Simulation summary

Compound  Symmetry  Functional  Remark  ΔH_mix relative to InSe (C2/m) and InS (C2/m) [meV per atom]
In2SeS  P1  SevenNet-0+D3(BJ) (machine-learned potential)  doubtful: it relaxed to a cell whose proportions differ from the given one's by over 8%  3.980